Calculated properties

* Y2Pd6B in Fm-3m: r2SCAN ΔHf -0.84 eV/atom